Computed values

[PBE+D3(BJ)] CuCdSn2O6 (R3): average DOS within approximately ±0.2 eV of the Fermi level = 0.368 states/eV per atom, spin polarization around the Fermi energy = -99.09 %, largest on-site spin moment = 0.689 Bohr magnetons
[LAK] AuAg₂In₂ (Aea2, no. 41), at 8 GPa (remark: doubtful): average DOS within approximately ±0.2 eV of the Fermi level = 0.355 states/eV per atom
[LDA] Ga₂NP (P3̄m1, no. 164): average DOS within approximately ±0.2 eV of the Fermi level = 0.315 states/eV per atom, average vF = 9.473 10⁵ m/s
[rSCAN] Mn3FeSi4 (R3): average DOS within approximately ±0.2 eV of the Fermi level = 0.365 states/eV per atom, spin polarization around the Fermi energy = -64.51 %, largest on-site spin moment = 2.046 Bohr magnetons
[LDA] dhcp aluminium, +1.5% shear strain between [1-100] and [11-20]: average DOS within approximately ±0.2 eV of the Fermi level = 0.409 states/eV per atom, average vF = 13.03 10⁵ m/s
[rSCAN] Li₂PbNAs (P4/mmm, no. 123), +1% biaxial strain in the (001) plane: average DOS within approximately ±0.2 eV of the Fermi level = 0.531 states/eV per atom, strain energy per atom = 1.398 meV atom⁻¹, average in-plane stress (σxx + σyy)/2 (tensile > 0) = 1.490 GPa
[PBE] PtNi₂ (Immm, no. 71): average DOS within approximately ±0.2 eV of the Fermi level = 1.514 states/eV per atom, average vF = 2.675 10⁵ m/s, spin polarization around the Fermi energy = -73.85 %, largest on-site spin moment = 0.759 Bohr magnetons, ħω_p (directional average) = 6.280 eV, ⟨ρλ⟩ (orientational average) = 5.257 10⁻¹⁶ Ω m²
[LDA] TaWS₄ (P6̄m2, no. 187): average DOS within approximately ±0.2 eV of the Fermi level = 0.391 states/eV per atom